Computed values

Compound & Symmetry & Case & Functional & Remark & Surface energy σ [J m-2] \\
\hline
BaSr3Ti4O12 & P4/mmm & (100) surface & r²SCAN & - & 1.21 \\
O2 Sc2 Sr1 (103) & I4/mmm & - & r²SCAN+rVV10 & - & 0.80 \\
Nd2 O4 Pt1 (100) & Cmce & - & r²SCAN & may be polar & 2.08 \\
Hf3 Mg1 N4 (201) & C2/m & - & r²SCAN & - & 1.71 \\
B4 Ba4 Ca1 Cu1 O28 Si8 (111) & Fmm2 & - & r²SCAN & perhaps lowered by a distortion & 0.98 \\
Al3 Ca2 Ge1 (31$\bar{1}$) & Cm & - & r²SCAN & - & 0.71 \\
Ag8 F28 Nb1 Sc3 Zn4 (01$\bar{1}$) & P1 & - & r²SCAN & perhaps lowered by a distortion & 0.35 \\
Tc2 Zr1 (10$\bar{1}$0) & P6$_{3}$/mmc & - & r²SCAN & - & 2.56 \\
palladium pyrophosphate (111) & C2/c & - & r²SCAN & may be polar & 0.81 \\
N2 Nb1 Sc1 (001) & P4/mmm & - & r²SCAN+rVV10 & - & 1.84 \\
β-vanadyl sulfate (101) & Pnma & - & r²SCAN+U & - & 0.43 \\
Fe3 Hf2 Si1 (10$\bar{1}$3) & P6$_{3}$/mmc & - & r²SCAN & - & 2.59 \\
Al3 Bi1 Cr4 Mg4 S16 (10$\bar{2}$) & P2/m & - & r²SCAN & - & 0.86 \\
C1 Nb2 Ti1 (110) & Cmmm & - & r²SCAN+rVV10 & - & 2.76 \\
Hf5 Ni1 Sn3 (0001) & P6$_{3}$/mcm & treated as non-magnetic & DFT-LDA & - & 1.81 \\
Al3 Ta1 Ti4 (211) & I4/mcm & - & r²SCAN & - & 2.05 \\
N4 Nb2 Sm1 (110) & Cmcm & - & r²SCAN & - & 1.38 \\
Ga2 Zn1 Zr2 (110) & P4/mbm & - & r²SCAN & - & 1.84 \\
MgTaIr2 & I4/mmm & (101) surface & r²SCAN & - & 2.42 \\
greenockite (cadmium sulfide) & - & (10$\bar{1}$0) facet & r²SCAN+rVV10 & - & 0.54 \\
quadruple perovskite CaCu$_{3}$Mn$_{4}$O$_{12}$ (110) & Im$\bar{3}$ & - & r²SCAN & - & 1.41 \\
K1 Li1 O3 Ti1 (110) & Cmcm & - & r²SCAN & - & 0.45 \\
Y2Ru2Ga & Immm & (112) surface & r²SCAN & - & 1.35 \\
Al1 Ca3 F1 O14 Si3 Ti2 (10$\bar{4}$) & P$\bar{1}$ & - & r²SCAN & - & 0.84 \\